Calculated properties

## iridium (Ir) (Fm-3m), random substitution of iridium by gallium, concentration of 12.0 per 100 host sites
DFT (PBEsol) results
typical Ga–Ga nearest-neighbor distance: 2.83 Å
typical nearest-neighbor distance from Ga to Ir: 2.67 Å
typical Ir–Ir nearest-neighbor distance: 2.68 Å